Simulation summary

When Li₄Ga₄Si₃Ge in No. 215 is calculated with DFT-PBEsol, the D(E) averaged from about 0.4 eV below to about 0.4 eV above EF is 0.052 states/eV per atom, the G_Hill is 44.65 GPa, the Young's modulus (Voigt–Reuss–Hill average) is 108.1 GPa, the maximum phonon frequency at Γ (simulation cell) is 356.0 cm⁻¹, the ΔE_mix vs. F4̄3m LiGaSi and F4̄3m LiGaGe is 1.044 meV/atom and the polycrystalline Poisson's ratio ν (Hill average) is 0.210.

We ran DFT (LDA) on a neutral Sn-on-Au antisite in AuCu₃Sn₄ in No. 5 (32-atom cell) and found that its D(E) averaged from about 0.4 eV below to about 0.4 eV above EF is 0.346 states/eV per atom.

When P substituting for Te (site 1 of 3) in MoVSeTe3 in P3m1 (1 in 12) is calculated with r2SCAN+D3(BJ) (remark: doubtful: the average over energy may be far from the value at the Fermi level itself, and can even change the other way), the D(E) averaged from about 0.4 eV below to about 0.4 eV above EF is 0.356 states/eV per atom.

When Ga₄Al₂N₅P in No. 156 is calculated with DFT (LDA), the D(E) averaged from about 0.4 eV below to about 0.4 eV above EF is 0.060 states/eV per atom.

When Nb6AlGa in Pm-3 is calculated with DFT (r2SCAN), the D(E) averaged from about 0.4 eV below to about 0.4 eV above EF is 1.191 states/eV per atom and the ΔE_mix vs. Pm3̄n Nb₃Ga and Pm3̄n Nb₃Al is -4.117 meV/atom.

Measurements on Mn0.50Zn0.50 (alloy, β1, CsCl type, Pm-3m) find an ordered moment of 3.4 μB (for Mn, canted, total Mn moment, neutron diffraction). When MnZn in No. 221 is calculated with DFT-PBEsol, the D(E) averaged from about 0.4 eV below to about 0.4 eV above EF is 0.582 states/eV per atom, the degree of spin polarisation around EF is -41.41 % and the maximum spin magnetic moment on a single atom is 2.765 μB.

When TaNb₂N₃ in No. 187 is calculated with DFT (r2SCAN) (remark: doubtful: the average over energy may be far from the value at the Fermi level itself, and can even change the other way), the D(E) averaged from about 0.4 eV below to about 0.4 eV above EF is 0.081 states/eV per atom.

We ran DFT-PBEsol on F replacing C (site 3 of 3) in Ti₈C₅ in No. 166 (1 in 10) and found that its D(E) averaged from about 0.4 eV below to about 0.4 eV above EF is 0.508 states/eV per atom.

When a neutral Pt-on-Ni antisite (site 3 of 3) in Ni₃PtSi₄ in No. 6 (32-atom cell) is calculated with DFT (r2SCAN), the D(E) averaged from about 0.4 eV below to about 0.4 eV above EF is 0.276 states/eV per atom.

When a neutral Co-on-Ni antisite in CoNiSi4 in Pmmn (24-atom cell) is calculated with rSCAN, the D(E) averaged from about 0.4 eV below to about 0.4 eV above EF is 0.212 states/eV per atom.

When TaSiC₂ in No. 160 is calculated with DFT-PBE, the D(E) averaged from about 0.4 eV below to about 0.4 eV above EF is 0.346 states/eV per atom.

We ran LDA (VWN) on a neutral Ni-on-Ru antisite in RuNi in R-3m (32-atom cell) and found that its D(E) averaged from about 0.4 eV below to about 0.4 eV above EF is 1.484 states/eV per atom.